Computed values

crystal  space group  case  theory  remark  result
HfO2  Pca21  Al on Hf's site next to Al on Hf's site, charge -1, spin 1/2, about C1 symmetry, nucleus: O with 1 Al at 2.03 Å, 2 Hf at 2.05 to 2.16 Å and 1 O at 2.23 Å, 2.23 Å from the atom with the most spin  PBEsol on HSE06 geometries  this charge is never the stable one; the electron may be partly the host's own  isotropic hyperfine parameter a for ¹⁷O -47.1 MHz; anisotropic ¹⁷O hyperfine coupling constant b (A∥ = a + 2b) -43.6 MHz; CQ(¹⁷O) -3.36 MHz; spin density integrated over the atom's Voronoi cell 0.277 electrons
rearranged form of bare β-Si3N4(0001)  -  one impact of a neutral 50 eV Ar atom, incident along the normal, aimed at a point 0.1 Å from the highest atom, which is N, on a line that passes 0.10 Å from N at the top and 1.47 Å from Si 0.6 Å below the top, slab at 0 K  r2SCAN molecular dynamics  one trajectory, not a mean  minimum projectile–N distance along the trajectory 1.27 angstrom; minimum projectile–Si distance along the trajectory 1.93 angstrom; highest recoil energy among the slab's silicon atoms 3.08 eV; highest recoil energy among the slab's nitrogen atoms 21.69 eV
4H-silicon carbide  -  nitrogen–silicon defect pair (N(i)–Si(C)), 4H polytype, charge +1, C1 symmetry, local vibrational mode: the 5th highest of 5, in a phonon gap  r2SCAN meta-GGA  its lab check passed, but had no case like this  harmonic frequency 657 cm-1; harmonic frequency with the defect's ²⁸Si replaced by ³⁰Si 653 cm-1
CH3-functionalized amorphous SiO2 (4.1 Si-CH3 per nm²)  -  one impact of a neutral 50 eV Ar atom, impact along the surface normal, b = 0.98 Å relative to H 1.2 Å above the top and b = 1.54 Å relative to H 1.4 Å above the top, slab at 0 K, depths from the host's highest atom, sign negative above it  r2SCAN molecular dynamics  one trajectory, not a mean; a learned potential made the glass  projectile nearest-neighbour distance after 0.8 fs 2.96 angstrom; projectile nearest-neighbour distance after 5 fs 2.36 angstrom; projectile nearest-neighbour distance after 9.2 fs 1.85 angstrom; projectile nearest-neighbour distance after 13.6 fs 1.66 angstrom; projectile nearest-neighbour distance after 18 fs 1.92 angstrom; projectile nearest-neighbour distance after 22.8 fs 1.86 angstrom
an extra Mo atom in amorphous TiSi2O6  -  charge +2, mean over cells  r2SCAN meta-GGA  a learned potential made the glass  Mo Bader charge, transition-state configuration of migration 1.62 e; net spin moment at the transition state of migration 2 Bohr magnetons; shortest interatomic distance to Mo at the migration transition state 1.98 angstrom; transition-state strain energy of the glass matrix for migration 3.61 eV
the reaction CF3C(O)2CHC(CF3)O* → hfac* + O* on Rh(100)  -  hfac: hexafluoroacetylacetonate  rev-vdW-DF2  not checked against measurements  reaction energy at infinite separation of the adsorbed species -0.67 eV
I elimination from SiIN(C(CH3)(NCH(CH3)2))(CH(CH3)2)* on Ni/Si-terminated NiSi(010), lattice axes ordered b < a < c, yielding SiN(C(CH3)(NCH(CH3)2))(CH(CH3)2)* + I*  -  -  harmonic transition-state theory on r2SCAN+rVV10//rev-vdW-DF2  the same calculation in rev-vdW-DF2 missed its lab check on barriers; the surface itself rearranges  lg(k_rev/s⁻¹) at 300 °C, site-normalised, unit coverages 5.2
(0001)-oriented wurtzite-type Al0.86Sc0.14N between N-terminated MoN(0001) electrodes at zero bias  -  t = 8 cation layers, ordered zigzag chains of minority cations, MoN (NiAs type) strained to film, monodomain, abrupt interfaces  r2SCAN+rVV10  not checked against measurements  lower principal misfit strain in the electrode fitted to the film (+ tensile, − compressive) -2.2 %; max. principal electrode strain for lattice matching to the film (tensile > 0) -1.9 %
shorted FeCAP made of (001)-oriented Pca21 ZrO2 and (111)-oriented, titanium-terminated TiN electrodes  -  8 cation planes thick, rock-salt TiN strained to fit the film, abrupt single-domain model, polarization counted from cubic fluorite, with 1/2 O removed for each outermost cation at its top interface, polarized toward the top interface  PBEsol on r2SCAN+rVV10 geometries  the same calculation in HSE06 missed its lab check; a band edge is near the Fermi level in r2SCAN+rVV10, so carriers may spill into the film; electrons in the film probably pin an interface's barrier  φBn at the interface where P points from the electrode into the film 0.73 eV; electron Schottky barrier height with polarization pointing toward the interface 0.24 eV; hole Schottky barrier height with polarization pointing away from the interface 3.13 eV; hole Schottky barrier height with polarization pointing toward the interface 3.63 eV
wurtzite aluminum nitride  -  hydrogen–hafnium defect pair (H(i)–Hf(Al)), charge 0, Cs symmetry, local vibrational mode: the 2nd highest of 3  r2SCAN meta-GGA  -  fractional contribution of the defect's hydrogen atom to the kinetic energy of the mode 0.96; inclination to the c axis of the motion of the hydrogen atom in the defect 90 degrees
AlN (wurtzite), Li content 12.5% and V content 12.5% of cation sites  -  σ = 0, Al36Li6V6N48 SQS (one configuration), lowest path found for P reversal of 48 f.u., no constraint on the path  HSE06 on r2SCAN+rVV10 geometries  not checked against measurements; a structure wasn't relaxed in its final electronic state; a structure has almost no gap, so the k-mesh may be too coarse; sensitive to the k-mesh or electronic state  energy barrier for polarization reversal 58.9 meV per formula unit
gallium zinc oxide (amorphous, 1 Ga per 1 Zn)  -  Zn atom (bonded to 4 O; 2.23 Å from the defect) at interstitial H (charge -1; as a hydroxyl; nearest metals Zn at 2.2 Å, Ga at 2.5 Å, Zn at 2.5 Å, Zn at 2.7 Å and Ga at 3.0 Å)  HSE06 on r2SCAN geometries  such values missed their lab check; a learned potential made the glass; metals trap two of the electrons  ⁶⁷Zn C_Q 18.8 MHz
interstitial O near SiO2 on the (0001) and (000-1) faces of 4H-SiC  -  interface 2, SiO2 against the C face ((000-1)) of 4H-SiC, 4.9 Å into the 4H-SiC, bonded to 1 C and 2 Si when charged +2, to 3 Si when charged -2  HSE06 hybrid DFT  one site in one model; shallow levels aren't counted  favoured charge state with the Fermi energy at the 4H-SiC VBM 1 e; equilibrium defect charge with EF aligned to the bottom of the conduction band of 4H-SiC -2 e
silver-containing Σ = 7 (321)[-111] symmetrical tilt boundary in body-centred cubic Mo  -  substitutional solute on the Mo site, 2.69 atoms nm⁻²  LAK + Landauer transport  the same calculation in r2SCAN missed its lab check on pure metals' clean boundaries; the solute changed the boundary's structure; may not be converged  impurity-induced excess boundary resistance (resistance × area) 0.14 fΩ m²; RA product 0.942 fΩ m²; average reflection probability R 51.9 %; ballistic Landauer conductance per unit area 0.5510 ×10¹⁵ S/m²
hydroxylated α-Al2O3(0001), with 15.3 bridging OH per nm²  -  reaction O-H* + Ti(C5Me5)(OMe)3 → O-Ti(C5Me5)(OMe)2* + MeOH (first ligand exchange), 1.37 nm² cell  HSE06-D3(BJ)//r2SCAN+rVV10  not checked against measurements  reactant adsorption energy (negative if bound) -1.20 eV; overall reaction energy at the most favourable site found (isolated reactants → isolated products) -0.35 eV
P21/c ZrO2 with N and F substituting for 3.12% and 3.12% of the anions respectively  -  variable-cell relaxation to zero stress, Zr32O60N2F2 supercell  HSE06 on r2SCAN+rVV10 geometries  not checked against measurements  calculated Eg (counting any defect levels) 4.91 eV
SiHCl3(ad) → SiCl3(ad) + H(ad) on RuSi(110) (CsCl prototype, Ru/Si-terminated) with CO precoverage 6.2 nm⁻²  -  supercell area of 0.97 nm²  harmonic transition-state theory on optB88-vdW//rev-vdW-DF2  the same calculation in rev-vdW-DF2 missed its lab check on clean surfaces' barriers; DFT didn't follow the whole path; may be too fast, as any rise to the separated fragments isn't counted  log10 of the forward rate constant in s⁻¹ at 200 °C 8.0; log10 of the forward rate constant in s⁻¹ at 300 °C 8.6; log10 of the forward rate constant in s⁻¹ at 400 °C 9.1; log10(reaction probability per collision from the gas) at 300 °C, site blocking by the layer ignored -2.1
heavily Ge-doped diamond (Fd-3m, doping concentration 2.8 × 10²¹ cm⁻³, 1.56% of C lattice sites)  -  neutral dopants on a regular lattice, r2SCAN cell of the dopant-free crystal, SOC off  r2SCAN meta-GGA  not checked against measurements  ΔEC on doping, lowest sublevel of the split edge -0.062 eV; unfolding weight of the lowest-energy CBM sublevel 51 %; E(2nd-lowest split CBM level, doped) − E_CBM(undoped) 0.030 eV; Bloch spectral weight of the next-to-lowest level of the split CB edge 45 %
cluster of 3 Nb atoms on a WS2 monolayer  -  most stable cluster geometry obtained, surface reaction not included  r2SCAN+rVV10  this method missed its lab check; the intact adatom is only metastable  cluster binding energy per atom vs. separated adatoms on the surface (positive = bound) 1.70 eV; energy to remove one atom from the cluster as an isolated adatom 3.04 eV
titanium monosilicide (TiSi)  Pnma  vacancy-mediated iridium diffusion, Ti-site substitution plus Ti vacancy, b < c < a cell convention, element-rich limits at the elemental phases or spontaneous vacancy onset, ignoring other compounds  RPBE on r2SCAN geometries  the same calculation in r2SCAN missed its lab check; diffusion in real samples may be far faster  Ti-rich activation energy for diffusion via equilibrium vacancies 5.66 eV; Si-rich activation energy for diffusion via equilibrium vacancies 4.18 eV
ordered Hf0.5Zr0.5O2  Pc  germanium on the hafnium site (Ge(Hf)), total magnetization (μB): 1 for q = -1, 0 for q = -2  HISS  one charge is never the lowest (negative U); the host also self-traps holes; such values missed their lab check  PL FWHM (0 K, hole capture, initial charge -2) 0.62 eV
hydroxyl-terminated hexagonal La2O3(0001) with a surface OH density of 10.0 nm⁻²  -  Al atom (in CH3AlCl; bonded to C and Cl, and to 2 O of the surface) of the adsorbed product of the step O-H* + AlMe2Cl → O-AlMeCl* + CH4, 0.83 nm⁻² coverage  PBEsol ΔSCF on r2SCAN+rVV10 geometries  its lab check passed, but had no case like this; one of several forms of this termination; the surface is metastable, as it has a lower form; its calibration, in a metal, may not carry over; the product may have lower forms; a little less sure, as it converged slowly  Al 2p3/2 core ionization energy (relative to the vacuum level of the surface with no adsorbate, calibrated using one experimental peak) 77.04 eV
amorphous oxide with a metal composition of In:Ga:Zn = 1:3:6  -  O atom (neighbours Ga at 1.82 Å (which has 3 O), Ga at 1.87 Å (4 O), Zn at 2.04 Å (4 O); 1.71 Å from the defect) at an O vacancy holding one H (charge 0; as H on metal; the missing O was bonded to 2 Ga and 1 Zn; nearest metals Ga at 1.7 Å, Zn at 2.0 Å, Ga at 2.3 Å, Zn at 3.2 Å and Ga at 3.3 Å)  HSE06 on r2SCAN geometries  a learned potential made the glass; this form is never the stable one in HSE06  s contribution to the local spin moment in the PAW sphere 0.004 electrons; p component of the local spin magnetization in the PAW sphere 0.058 electrons
interstitial Si in the subsurface region of the Al-terminated γ-TiAl (110) surface  -  indices of the four-atom cell, 1.5 Si atoms/nm², most stable site 2.15 to 5 Å deep  rev-vdW-DF2  a whole plane shifted sideways, so it may depend on the slab's size; metastable, as a structure with a displaced host atom lies over 1 eV lower  largest atomic displacement in the host lattice 0.81 angstrom; energy penalty for host lattice deformation 3.73 eV